First-principles data

compound	symmetry	functional	remark	result
Ir2CuZn	P4mm	HSE06	-	elastic constant C13 152.2 GPa; elastic constant C33 205.8 GPa; elastic constant C44 108.3 GPa; isotropic Poisson ratio (VRH) 0.281; longitudinal sound speed in the polycrystalline material 4.591 km s⁻¹; transverse wave speed cT in a polycrystalline solid 2.532 km s⁻¹
WRuIr2	I-4m2	PBEsol	-	elastic constant C13 254.1 GPa; elastic constant C33 598.4 GPa; elastic constant C44 266.3 GPa; isotropic Poisson ratio (VRH) 0.253; longitudinal sound speed in the polycrystalline material 5.798 km s⁻¹; transverse wave speed cT in a polycrystalline solid 3.335 km s⁻¹
tetragonal BCo2LaSn2	P4/mmm	PBEsol	doubtful: it relaxed to a cell whose proportions differ from the given one's by over 8%	elastic constant C13 76.65 GPa; elastic constant C33 177.2 GPa; elastic constant C44 75.92 GPa; largest single-site spin moment (m_max) 0.639 μ_B; isotropic Poisson ratio (VRH) 0.283; longitudinal sound speed in the polycrystalline material 4.987 km s⁻¹
FeMnO3	R-3	PBEsol	-	elastic constant C13 133.3 GPa; elastic constant C33 300.5 GPa; elastic constant C44 54.63 GPa; largest single-site spin moment (m_max) 3.266 μ_B; isotropic Poisson ratio (VRH) 0.324; longitudinal sound speed in the polycrystalline material 7.056 km s⁻¹